Simulation summary

[r²SCAN] AcFePH (P4/nmm): total magnetic moment per atom = 0.7 μB per atom
[r2SCAN+rVV10] tetragonal Rb₅PtO₂Se (P4/mmm): total magnetic moment per atom = 0.0 μB per atom
[r2SCAN+U] tetragonal Rb₃WF₆ (P4/mnc): total magnetic moment per atom = 0.3 μB per atom
[r2SCAN+U] orthorhombic LiAgCo₂F₈ (Cmmm): total magnetic moment per atom = 0.0 μB per atom